{"compound": "In2O3 in the amorphous phase", "system": "In atom (with a share of the trapped electrons; neighbours O at 2.12, 2.17, 2.23 and 2.30 Å; nearest metal In at 3.02 Å; 2.59 Å from the defect) at interstitial H (charge -1; as a hydroxyl; nearest metals In at 2.6 Å, In at 2.7 Å, In at 2.7 Å, In at 2.8 Å and In at 2.9 Å)", "method": "LAK ΔSCF on r²SCAN geometries", "remark": "not checked against measurements; a learned potential made the glass; it may ionize in a larger cell; metals trap two of the electrons, and in HSE06 such forms are almost never as stable as charge +1; without the cell's charged background, about 0.2 eV higher per unit of positive charge", "ΔEB(In 3d) with respect to the pristine-film In average [eV]": -0.51}
{"compound": "amorphous InGaZnO4", "system": "In atom (with a share of the trapped electrons; neighbours O at 2.12, 2.14, 2.27 and 2.44 Å; nearest metal In at 2.81 Å; 1.73 Å from the defect) at an O vacancy (charge 0; the missing O was bonded to 2 In and 1 Zn; nearest metals In at 1.7 Å, In at 2.0 Å, Zn at 2.6 Å, Ga at 3.4 Å and Ga at 3.7 Å)", "method": "HSE06 ΔSCF on r²SCAN geometries", "remark": "not checked against measurements; a learned potential made the glass", "ΔEB(In 3d) with respect to the pristine-film In average [eV]": -0.23}
{"compound": "In-Ga-Zn oxide (amorphous, 4:1:1 metal atomic ratio)", "system": "In atom (with a share of the trapped electrons; neighbours O at 2.11, 2.14, 2.26 and 2.35 Å; H at 2.25 Å; nearest metal In at 2.90 Å; 1.99 Å from the defect) at an O vacancy holding one H (charge -1; as H on metal; the missing O was bonded to 4 In; nearest metals In at 1.8 Å, In at 2.0 Å, In at 2.6 Å, In at 2.8 Å and In at 3.4 Å)", "method": "HSE06 ΔSCF on r²SCAN geometries", "remark": "not checked against measurements; a learned potential made the glass; it may ionize in a larger cell; metals trap two of the electrons, and in HSE06 such forms are almost never as stable as charge +1; without the cell's charged background, about 0.2 eV higher per unit of positive charge", "ΔEB(In 3d) with respect to the pristine-film In average [eV]": -0.47}
{"compound": "amorphous ternary oxide containing indium and gallium in a mole ratio of 1 to 1", "system": "In atom (with a share of the trapped electrons; neighbours O at 2.16, 2.17 and 2.32 Å; nearest metal In at 2.93 Å; 1.85 Å from the defect) at an O vacancy (charge 0; the missing O was bonded to 2 In and 1 Ga; nearest metals In at 1.8 Å, In at 2.3 Å, Ga at 3.0 Å, Ga at 3.1 Å and Ga at 3.3 Å)", "method": "r²SCAN ΔSCF", "remark": "not checked against measurements; a learned potential made the glass", "ΔEB(In 3d) with respect to the pristine-film In average [eV]": -0.46}
{"compound": "In-Ga-Zn oxide (amorphous, 4:2:3 metal atomic ratio)", "system": "In atom (with a share of the trapped electrons; neighbours O at 2.09, 2.19, 2.26 and 2.32 Å; nearest metal Ga at 2.65 Å; 1.73 Å from the defect) at an O vacancy (charge 0; the missing O was bonded to 1 In and 2 Ga; nearest metals Ga at 1.5 Å, In at 1.7 Å, Ga at 2.9 Å, In at 3.0 Å and Zn at 3.2 Å)", "method": "HSE06 ΔSCF on r²SCAN geometries", "remark": "not checked against measurements; a learned potential made the glass", "ΔEB(In 3d) with respect to the pristine-film In average [eV]": -0.43}
{"compound": "In-Ga-Zn oxide (amorphous, 1:1:4 metal atomic ratio)", "system": "In atom (with a share of the trapped electrons; neighbours O at 2.08, 2.15, 2.24, 2.41 and 2.48 Å; nearest metal Ga at 2.58 Å; 1.77 Å from the defect) at an O vacancy holding one H (charge -1; as H on metal; the missing O was bonded to 1 In and 3 Zn; nearest metals Ga at 1.5 Å, In at 1.8 Å, Zn at 2.5 Å, Zn at 2.6 Å and Zn at 3.3 Å)", "method": "HSE06 ΔSCF on r²SCAN geometries", "remark": "not checked against measurements; a learned potential made the glass; metals trap two of the electrons, and in HSE06 such forms are almost never as stable as charge +1; without the cell's charged background, about 0.2 eV higher per unit of positive charge", "ΔEB(In 3d) with respect to the pristine-film In average [eV]": -0.63}
{"compound": "amorphous ternary oxide containing indium and gallium in a mole ratio of 1 to 5", "system": "In atom (with a share of the trapped electrons; neighbours O at 2.12, 2.17, 2.17 and 2.21 Å; nearest metal In at 2.84 Å; 3.59 Å from the defect) at interstitial H (charge -1; as a hydroxyl; nearest metals Ga at 2.6 Å, Ga at 2.6 Å, In at 2.8 Å, Ga at 3.1 Å and Ga at 3.1 Å)", "method": "LAK ΔSCF on r²SCAN geometries", "remark": "not checked against measurements; a learned potential made the glass; metals trap two of the electrons, and in HSE06 such forms are almost never as stable as charge +1; without the cell's charged background, about 0.2 eV higher per unit of positive charge", "ΔEB(In 3d) with respect to the pristine-film In average [eV]": -0.67}
{"compound": "amorphous ternary oxide containing indium and zinc in a mole ratio of 1 to 1", "system": "In atom (neighbours O at 2.08, 2.18, 2.22 and 2.24 Å; H at 1.80 Å; nearest metal Zn at 3.00 Å; 1.8 Å from the defect) at an O vacancy holding two H (charge 0; as two H on metals; the missing O was bonded to 2 In and 1 Zn; nearest metals Zn at 1.9 Å, In at 2.0 Å, In at 2.1 Å, In at 3.1 Å and In at 3.4 Å)", "method": "HSE06 ΔSCF on r²SCAN geometries", "remark": "not checked against measurements; a learned potential made the glass; includes a lasting rearrangement of the glass", "ΔEB(In 3d) with respect to the pristine-film In average [eV]": 0.18}
{"compound": "amorphous In-Ga-Zn oxide (In:Ga:Zn = 3:1:1)", "system": "In atom (neighbours O at 2.12, 2.30, 2.30, 2.35 and 2.35 Å; H at 1.74 Å; nearest metal In at 3.01 Å; 1.74 Å from the defect) at interstitial H (charge -1; as H on metal; nearest metals In at 1.7 Å, In at 2.1 Å, In at 3.1 Å, In at 3.5 Å and Ga at 4.0 Å)", "method": "r²SCAN ΔSCF", "remark": "not checked against measurements; a learned potential made the glass; usually not the lowest form at this charge; includes a lasting rearrangement of the glass; without the cell's charged background, about 0.2 eV higher per unit of positive charge", "ΔEB(In 3d) with respect to the pristine-film In average [eV]": 0.03}
{"compound": "In-Ga-Zn oxide (amorphous, 10:1:1 metal atomic ratio)", "system": "In atom (with a share of the trapped electrons; neighbours O at 2.16, 2.23, 2.33 and 2.55 Å; nearest metal In at 3.20 Å; 3.32 Å from the defect) at interstitial H (charge -1; as a hydroxyl; nearest metals In at 2.5 Å, In at 2.8 Å, In at 2.8 Å, Ga at 2.8 Å and Zn at 2.9 Å)", "method": "HSE06 ΔSCF on r²SCAN geometries", "remark": "not checked against measurements; a learned potential made the glass; it may ionize in a larger cell; metals trap two of the electrons, and in HSE06 such forms are almost never as stable as charge +1; includes a lasting rearrangement of the glass; without the cell's charged background, about 0.2 eV higher per unit of positive charge", "ΔEB(In 3d) with respect to the pristine-film In average [eV]": -0.74}
{"compound": "In-Ga-Zn oxide (amorphous, 5:1:6 metal atomic ratio)", "system": "In atom (neighbours O at 2.02, 2.05, 2.13 and 2.13 Å; nearest metal Zn at 3.04 Å; 2.29 Å from the defect) at an O vacancy (charge +2; the missing O was bonded to 1 In, 1 Ga and 2 Zn; nearest metals Zn at 2.0 Å, Ga at 2.1 Å, In at 2.3 Å, Zn at 2.8 Å and Zn at 3.0 Å)", "method": "HSE06 ΔSCF on r²SCAN geometries", "remark": "not checked against measurements; a learned potential made the glass; without the cell's charged background, about 0.2 eV higher per unit of positive charge", "ΔEB(In 3d) with respect to the pristine-film In average [eV]": 0.58}
{"compound": "amorphous In-Ga-Zn oxide (In:Ga:Zn = 2:1:1)", "system": "In atom (with a share of the trapped electrons; neighbours O at 2.11, 2.18, 2.26 and 2.40 Å; nearest metal In at 3.18 Å; 1.63 Å from the defect) at an O vacancy (charge 0; the missing O was bonded to 2 In and 1 Ga; nearest metals In at 1.6 Å, In at 1.8 Å, In at 2.7 Å, Ga at 2.8 Å and Ga at 3.4 Å)", "method": "LAK ΔSCF on r²SCAN geometries", "remark": "not checked against measurements; a learned potential made the glass", "ΔEB(In 3d) with respect to the pristine-film In average [eV]": -0.26}